First-principles data

At the PBEsol level, a (100)-oriented surface of Al6As5P (C2) (6.0 Å film) shows a γ_surf of 0.9 J/m2.

According to rev-vdW-DF2, a (101)-oriented surface of HfRu3Sc2 (P4/mmm) (9.1 Å film) (remark: doubtful: it includes the strain energy of another functional's geometry) has a γ_surf of 2.6 J/m2.

At the HSE06 level, the (110) surface of La2AgCu (P4/mmm) (13.1 Å film) (remark: doubtful: it includes the strain energy of another functional's geometry) shows a γ_surf of 0.8 J/m2.

According to EAM (force field), a (001)-oriented surface of Ag8Pd3 (C2/m) (9.8 Å film) has a γ_surf of 1.4 J/m2.

At the PET-OMat-S (machine-learned potential) level, a (10-10)-oriented surface of AlCoHf (P-62m) (11.8 Å film) shows a γ_surf of 2.0 J/m2.

At the MACE-MPA-0 (machine-learned potential) level, a (11-20)-oriented surface of AsBeLi (P6_3mc) (5.8 Å film) shows a γ_surf of 0.7 J/m2.

At the r2SCAN+D3(BJ)-ATM level, a (100)-oriented surface of cadmium metastannate (Pnma) (8.4 Å film) shows a γ_surf of 1.5 J/m2.

According to PET-OMat-S (machine-learned potential), a (100)-oriented surface of CrFe3Ir4 (I4/mmm) (7.5 Å film) has a γ_surf of 2.7 J/m2.

At the r2SCAN level, a (100)-oriented surface of CuFeSb (P4/nmm) (9.6 Å film) shows a γ_surf of 1.1 J/m2.

According to GAM, a (101)-oriented surface of CoGe2Hf (P4/nmm) (10.4 Å film) (remark: doubtful: it includes the strain energy of another functional's geometry) has a γ_surf of 1.7 J/m2.

At the HSE06 level, a (010)-oriented surface of C2CeCo (Cc) (10.4 Å film) (remark: doubtful: it includes the strain energy of another functional's geometry) shows a γ_surf of 1.4 J/m2.

At the TM level, a (11-20)-oriented surface of lithium azide (R-3m) (6.5 Å film) (remark: doubtful: it includes the strain energy of another functional's geometry) shows a γ_surf of 0.3 J/m2.